DFT results

We ran a collision-limit estimate on PBE0-D3(BJ) on the gas-phase reaction AlH2(vinyl) → AlH2 + vinyl (remark: not checked against measurements) and found that its log10 k∞ (s⁻¹), upper bound, 200 °C is -22.0, its log10 k∞ (s⁻¹), upper bound, 300 °C is -15.0 and its log10 k∞ (s⁻¹), upper bound, 400 °C is -10.1.